| Crystal | Symmetry | System | Theory | Remark | Result |
|---|---|---|---|---|---|
| reaction Si2Cl6* → 2 SiCl3* on Si-terminated IrSi(011) (axes b < a < c) precovered with 3.8 PF3 per nm² | - | lateral cell area: 1.57 nm² | rev-vdW-DF2 | this method missed its lab check on clean surfaces' barriers; only an estimate, as no saddle converged; the clean surface's value is doubtful; it binds differently on the clean surface | TS energy shift, covered minus clean surface, gas-referenced 1.50 eV |
| H-terminated Si(100)-(2×1) (one H per dimer atom) | - | etch step (*Si)2(*SiH)Si• + HBr(g) → (*Si)2(*SiH)SiBr + H(g) (the dangling bond taking Br from HBr), 1.18 nm² slab model | HSE06-D3(BJ)//r2SCAN+rVV10 | this method missed its lab check on barriers; semilocal DFT tends to lower or remove radicals' barriers | reaction barrier measured from the adsorbed initial state 0.61 eV; E(TS) − E(separated reactants) 0.30 eV; transition-state energy relative to the adsorbed products 0.13 eV; overall energy barrier (largest increase from any state to a subsequent one, including desorption) 0.61 eV |
| zircon-type ZrSiO₄ | - | fluorine-for-oxygen substitution (F_O), spin-polarized, total moment 0 μB at charge state +1 and 1 μB at charge state 0 | DFT-r2SCAN | one charge is never the lowest (negative U); from an extrapolated curve; such values missed their lab check | lattice relaxation energy in charge state 0, starting from the relaxed structure of charge state +1 0.61 eV; Huang–Rhys factor on the q = 0 potential energy surface, starting from the q = +1 structure 13 |
| (101̄0)-oriented β-Si₃N₄ with 4.5 NH₂ and 4.5 NH surface species per nm² | - | gain peak (mostly the antisymmetric C-H stretch of CH3 bonded to N; the higher in wavenumber of 2 such) in the infrared difference spectrum (after less before, reacting groups only, field normal to the surface, 20 cm-1 line width) of the step N-H* + Hf(NMe2)4 → N-Hf(NMe2)3* + HNMe2, A_cell = 1.3 nm² | r2SCAN+rVV10 | such values missed their lab check in r2SCAN+rVV10; the product may have lower forms | harmonic vibrational wavenumber ν̃ 3037 cm-1 |
| amorphous In-Ga-Zn oxide (In:Ga:Zn = 4:2:3) | - | In atom (neighbours O at 2.08, 2.08, 2.10, 2.18 and 2.26 Å; nearest metal Ga at 3.13 Å; 5.1 Å from the defect) at an O vacancy holding one H (charge 0; as H on metal; the missing O was bonded to 3 In and 1 Zn; nearest metals In at 1.9 Å, In at 2.4 Å, Zn at 2.5 Å, In at 2.6 Å and Zn at 3.6 Å) | LAK on r2SCAN geometries | a learned potential made the glass; it may ionize in a larger cell; this form is never the stable one in HSE06 | atomic s spin population ρs in the PAW sphere 0.004 electrons; on-site p spin magnetisation within the PAW radius 0.002 electrons; nd↑ − nd↓ in the atom's PAW sphere 0.000 electrons |
| neutral Zr–O bond hydrolysis in Zr(OH)₃–OZr(OH)₃ (ZrO₂ cluster model) in water | - | cluster-continuum, 1 added explicit waters, pure H2O, hydrolysis path | B3LYP-D4/C-PCM | this method missed its lab check; the metal has fewer neighbors than in many solids, so may react far more easily than its film; the metal may hold too few waters; ωB97M-V's barriers on metals are below measured ones; forms with a further bridge, which can be much lower, were left out | G(top) − G(bottom) at 25 °C for the two points that set the ωB97M-V barrier 45.1 kJ/mol |
| restructured C54 TiSi₂(001) with 15.3 N nm⁻² adsorbed on the initially bare surface | - | A = 1.57 nm² per surface cell | r2SCAN+rVV10 | a rebuilt layer, which a real surface needn't reach | number of severed backbonds in the slab cell 54 |
| clean GaN(101̄0) surface | - | surface Ga atom (bonded to 3 N, and to F of the adsorbate; 0.1 Å above the adsorbate-free surface's top heavy atom; one of 2 alike) beside reacted SF6 (split into F3S (on N), F (on N) and 2 × F (on Ga)), at a coverage of 1.01/nm² | r2SCAN+rVV10 | other products may be lower | shortest Ga–N bond length 1.93 Å; max. Ga-N bond distance 2.00 Å; gallium–fluorine bond distance to the adsorbate 1.75 Å |
| amorphous indium gallium zinc oxide with an atomic ratio of In:Ga:Zn = 1:1:4 | - | Zn atom (bonded to 4 O at 1.93 to 2.01 Å), sample 6, generated by quenching, no defect introduced | HSE06 on r2SCAN geometries | such values missed their lab check; a learned potential made the glass | ⁶⁷Zn quadrupole coupling C_Q (eQV_zz/h) 15.5 MHz |
| freestanding (001)-oriented monoclinic HfO₂ (P21/c) thin film with a thickness of 6 cation layers | - | 2×1 cell, bare, 2 In_Hf + 1 V_O per 53 Å² cell, dopants in the second cation layer | r2SCAN on r2SCAN+rVV10 geometries | the same calculation in r2SCAN+rVV10 missed its lab check | ΔE_seg(In) relative to the middle of the film, < 0 if favorable -0.112 eV per In |
| H₂O₂-mediated Ga–O bond scission in the Ga₂O₃ model cluster GaF₂(H₂O)-OGa(OH)₂(H₂O) in water without cleavage of the etchant's O–O bond | - | 3 additional explicit H₂O, etchant at 1 mol L⁻¹, path starting with binding of the new group at the metal center | LC-ωPBE-D3(BJ)/SMD//B3LYP-D4 | this method missed its lab check; the metal has fewer neighbors than in many solids, so may react far more easily than its film; the metal may hold too few waters; ωB97M-V's barriers on metals are below measured ones; forms with a further bridge, which can be much lower, were left out | log10(k_Eyring/s⁻¹) per bond at 25 °C with 1 mol/L etchant 4.5 |
| diamond (carbon) | - | sulfur at a substitutional site complexed with a hydrogen interstitial (S_C–Hᵢ), charge 0, Cs symmetry, local vibrational mode: the 3rd highest of 3, a bend or wag of H across its bond to S | HSE06 at r2SCAN's lattice | - | ω_harm 1832 cm-1 |
| wurtzite AlN | P63mc | Ca on Al's site next to a vacancy of Al, net spin 1 μB at charge -1 and 2 μB at charge -2, in a metastable form at charge -1 | DD-r2SCAN | may be a broken-symmetry spin state; the pair isn't bound at some charges | configuration-coordinate difference ΔQ between the q = -1 and q = -2 equilibrium geometries 1.37 amu^½ Å; maximum ionic displacement between the -1 and -2 charge states 0.12 Å |
| α-cristobalite SiO₂(101) surface with 4.9 single silanol groups per nm² | - | band of the Si-O stretch of OH bonded to Si (mixed with the motion of the slab's own bonds; the higher in wavenumber of 2 such; one mode per cell) at the reacting site before the step Al-O-H* + HfCl4 → Al-O-HfCl3* + HCl (earlier: AlMe3 monomer binds at O-H and loses Me as CH4, then H2O replaces the grafted group's Me with OH, releasing CH4 (twice)), A_cell = 1.6 nm² | DFT-PBEsol | - | average interatomic distance in the bonds that stretch 1.623 Å |
| amorphous Zn₂SiO₄ network | - | reaction Si-O + H2 → Si-H + H-O of one molecule with one Si-O bond, at a representative 1.68 Å Si–O bond, attacked Si coordinated by 4 O, leaving O by 1 Si and 3 Zn at 87°, 108° and 108° to the bond | r2SCAN+rVV10 | this method missed its lab check on reaction energies; a learned potential made the glass; other bonds change too; the search is unsure in glasses with a metal; reducing the cations instead may be far more favourable | ΔEr with respect to the isolated gas molecule and the empty glass host (exothermic if < 0) 1.17 eV |
| Nb_Ni in δ-Ni₂Si(100) (Ni-terminated, 3.8 Å below the surface) | - | shortest axis b, longest axis c | RPBE on rescaled rev-vdW-DF2 geometries | the same calculation in rev-vdW-DF2 missed its lab check on pure metals; the clean slab may be magnetic; a whole plane shifted sideways, so it may depend on the slab's size | formation energy of substitutional Nb on the Ni site, referenced to solid Nb and ferromagnetic solid Ni 1.18 eV |
| breakdown of Ni(CO)₄ already adsorbed on Al/Ni-terminated NiAl(110) into Ni(CO)₃* and CO* | - | - | harmonic transition-state theory on rev-vdW-DF2 | this method missed its lab check on barriers; no saddle was found on the path | log10 of the reverse rate coefficient in s⁻¹ per surface site at 300 °C, for unit coverages of the reacting species 9.6; log10 of the reactive sticking probability at 300 °C 0.0 |
| the aqueous cleavage of the Si-O bond of Si(NH2)(OH)2-OSiH3 (a cluster model of silicon oxynitride) by H2F3⁻ | - | 3 further explicit waters, etchant at 1 mol/L, associative path | r2SCAN-D4/SMD//B3LYP-D4 | this method missed its lab check | Gibbs free energy of the third intermediate (adduct) relative to the separated reactants at 25 °C -34.2 kJ/mol; Gibbs free energy of the fourth transition state (Si-O bond cleavage) relative to the separated reactants at 25 °C -14.1 kJ/mol; relative Gibbs energy of the post-reaction complex (25 °C, separated reactants as zero) -51.2 kJ/mol |
| the reaction Al(dmap)I2* → AlI2* + dmap* on Al-terminated Ni2Al3(10-11) | - | dmap: 1-dimethylamino-2-propoxide | harmonic transition-state theory on r2SCAN+rVV10//rev-vdW-DF2 | the same calculation in rev-vdW-DF2 missed its lab check on barriers; the barrier may be far too high, as the path may not begin at the reactant's lowest pose; DFT didn't follow the whole path; further bonds break past the saddle | log10 k_fwd (s⁻¹) at 200 °C 4.3; log10 k_fwd (s⁻¹) at 300 °C 5.9; log10 k_fwd (s⁻¹) at 400 °C 7.0; log10 of the reverse rate coefficient in s⁻¹ per surface site at 300 °C, for unit coverages of the reacting species 3.7; log10 of the reactive sticking probability at 300 °C 0.0 |
| O vacancy in amorphous In2O3 (in cells of 150 atoms) | - | averaged across sites | HSE06 (relaxed in HSE06) + transition-state theory with r2SCAN prefactors | a learned potential made the glass; not checked against measurements; leaves out hops that are too fast for the theory, which lowers the mean | log10 vacancy hopping rate [s⁻¹], lowest-Ea jump, charge +2, 100 °C 4.1; log10 vacancy hopping rate [s⁻¹], lowest-Ea jump, charge +2, 250 °C 6.6; log10 vacancy hopping rate [s⁻¹], lowest-Ea jump, charge +2, 400 °C 8.0 |
| titanium monoaluminide | P4/mmm | L1_0, shear on (111) along [11̄0] with the remaining stress components relaxed to zero | DFT-r2SCAN | run without spin, though a magnetic state lies lower at the highest stress | shear-induced dilatation at 21% shear strain 0.5 %; shear-induced dilatation at 22.8% shear strain 0.6 %; shear-induced dilatation at 24.5% shear strain 0.7 % |
| TaN(100) (cubic, clean, distorted) | - | surface N atom (bonded to 4 Ta, and to Si of the adsorbate; 0.3 Å above the adsorbate-free surface's top heavy atom) beside intact adsorbed SiH2Cl2, at a coverage of 0.65/nm² | r2SCAN+rVV10 | the thin slab distorts; the surface is metastable, as it has a lower form; at best metastable, as a reacted form is lower | shortest N–Ta bond length 2.25 Å; max. N-Ta bond distance 2.29 Å; nitrogen–silicon bond distance to the adsorbate 1.75 Å |
| MoBr4 adsorbed on Si-terminated Mo3Si(110) precovered with 5.9 I per nm² | - | 1.35 nm² cell | RPBE//rev-vdW-DF2 | the same calculation in rev-vdW-DF2 missed its lab check on clean surfaces; an adsorbed state may be short-lived | surface binding energy of the adsorbate, Eb (negative if bound) 0.22 eV |
| amorphous indium gallium zinc oxide with an atomic ratio of In:Ga:Zn = 10:1:1 | - | O atom (bonded to 3 In and 1 Zn at 2.05 to 2.26 Å), sample 7, generated by quenching, no defect introduced | DFT-r2SCAN | such values missed their lab check; a learned potential made the glass | oxygen-17 quadrupolar coupling C_Q -1.44 MHz; asymmetry parameter of the nuclear quadrupole interaction 0.85 |
| SiH₂I₂* → SiH₂I* + I* on tetragonal WSi₂(112), Si-terminated, 9.6 CO nm⁻² precoverage | - | lateral cell area: 1.24 nm² | harmonic transition-state theory on optB88-vdW//rev-vdW-DF2 | the same calculation in rev-vdW-DF2 missed its lab check on clean surfaces' barriers; the surface itself rearranges; the layer rearranges into a lower form than its reference; an adsorbed state may be short-lived; the layer has a lower arrangement that the search missed; the barrier may be too high, as the path starts above the reactants' lowest state; counts from the reactant's rearranged layer; the top may be too high, as its layer is in a higher form than the reactant's; the search may have missed a lower arrangement of the layer; may include a further rebuilding of the surface; the layer is metastable; only an estimate, as no saddle converged | log10 k_fwd (s⁻¹) at 200 °C -5.8; log10 k_fwd (s⁻¹) at 300 °C -2.4; log10 k_fwd (s⁻¹) at 400 °C 0.1; log10 of the reverse rate coefficient in s⁻¹ per surface site at 300 °C, for unit coverages of the reacting species -15.1 |
| fluorinated monoclinic ZrO2(-111), with 18.0 F per nm² | - | reaction Zr* + 4 F* + 2 Si(CH3)3(OCH3)(g) → Zr vacancy + ZrF2(OCH3)2(g) + 2 SiF(CH3)3(g) at a top Zr atom (originally bonded to 6 F; already out on the surface, 6.4 Å from its lattice site), in a rebuilt form of the surface, 1.33 nm² cell | RPBE//r2SCAN+rVV10 | r2SCAN+rVV10 missed its lab check on which materials etch; the surface has many rebuilt forms, and lower ones may exist; the surface is metastable, as it has a lower form | overall energy of reaction per atom etched 0.59 eV |
| W2N | I41/amd | Li migration by the interstitial mechanism | DFT-r2SCAN | - | Bader atomic charge of lithium in the transition-state configuration 0.75 e; local magnetic moment on Li in the transition state 0 Bohr magnetons; transition-state relaxation volume 10.9 Å3; closest Li-N contact in the saddle-point configuration 2.05 Å; closest Li-W contact in the saddle-point configuration 2.06 Å |
| bond scission step Al(CH₃)₂Cl* → Al(CH₃)₂* + Cl* on the Al/Sc-terminated (111) facet of Al₃Sc at an initial coverage of 5.2 I* per nm² | - | lateral cell area: 1.16 nm² | r2SCAN+rVV10//rev-vdW-DF2 | the same calculation in rev-vdW-DF2 missed its lab check on clean surfaces' barriers; the layer rearranges into a higher form than its reference, and a lower one may exist; the saddle has no imaginary mode on a rigid slab | Ea from the adsorbed reactant 0.47 eV |
| 16.4 S atoms nm⁻² on initially bare CoSi₂(111) ending in a Si-Co-Si trilayer | - | A = 1.10 nm² per surface cell | r2SCAN+rVV10 | a rebuilt layer, which a real surface needn't reach | initial-state mean Bader charge of the surface silicon atoms that go on to bond 1 added S 0.53 e; Q_Bader (mean, after modification) of surface Si bonded to 1 added S 0.89 e; initial mean bond distance to back-bonded Co neighbours, intact bonds, for surface Si that takes up 1 added S 2.293 Å; ⟨d(Si–Co)⟩ of the intact back bonds after modification for surface Si bonded to 1 of the added S atoms 2.290 Å |
| Pt in place of one Ni atom 5.0 Å below the Ni/Si-terminated NiSi(010) surface | - | axes b < a < c | r2SCAN+rVV10 on rescaled rev-vdW-DF2 geometries | the same calculation in rev-vdW-DF2 missed its lab check on pure metals | formation energy of substitutional Pt on the Ni site, referenced to solid Pt and ferromagnetic solid Ni -0.27 eV |
| hydroxylated hexagonal La₂O₃(0001) (10.0 OH/nm²) | - | surface O atom (bonded to O and 3 La; 2.7 Å below the adsorbate-free surface's top heavy atom) beside reacted XeF2 (split into Xe (with no bond to the surface) and 2 × F (on La)), at a coverage of 0.83/nm² | PBEsol ΔSCF on r2SCAN+rVV10 geometries | its lab check passed, but had no case like this; one of several forms of this termination; the surface is metastable, as it has a lower form; the substrate's O line converged slowly; other products may be lower; a little less sure, as it converged slowly | XPS chemical shift of O 1s from the substrate component 2.85 eV |
| ferroelectric orthorhombic hafnium dioxide | - | zirconium-for-hafnium substitution complexed with a vacancy on the oxygen sublattice (Zr_Hf–V_O), charge -1, spin 1/2, on the O site with 4 Hf at a mean 2.18 Å, about C1 symmetry, nucleus: Zr with 6 O at 2.10 to 2.42 Å, part of the defect and with the most spin | DD-PBE0 on HSE06 geometries | not checked against measurements; the electron may be partly the host's own; the sign means little, as η is near 1 | quadrupolar coupling constant of ⁹¹Zr 17.7 MHz |